1. underdense amorphous InGaZnO₄ of density 5.53 g/cm³, In atom (neighbours O at 2.07, 2.10, 2.11, 2.16, 2.20 and 2.48 Å; nearest metal Ga at 3.00 Å; 4.68 Å from the defect) at interstitial H (charge 0; as H on metal; nearest metals Zn at 1.8 Å, In at 2.4 Å, Zn at 2.5 Å, In at 2.9 Å and Ga at 3.2 Å): HSE06 on r²SCAN geometries (remark: a learned potential made the glass; this form is never the stable one in HSE06) atomic s spin population ρs in the PAW sphere 0.001 electrons, p-projected spin density integrated over the atomic PAW sphere 0.004 electrons, atomic d spin population ρd within the PAW radius 0.002 electrons
2. amorphous In-Ga-Zn oxide (In:Ga:Zn = 1:1:4), Ga atom (neighbours O at 1.82, 1.84 and 1.92 Å; nearest metal Zn at 2.62 Å; 2.21 Å from the defect) with the most spin in its sphere at an O vacancy holding one H (charge 0; as H on metal; the missing O was bonded to 2 Ga and 2 Zn; nearest metals Zn at 1.4 Å, Ga at 1.9 Å, Ga at 2.3 Å, Zn at 2.6 Å and Zn at 3.0 Å): r2SCAN (remark: a learned potential made the glass; this form is never the stable one in HSE06) atomic s spin population ρs in the PAW sphere 0.062 electrons, p-projected spin density integrated over the atomic PAW sphere 0.085 electrons, atomic d spin population ρd within the PAW radius 0.014 electrons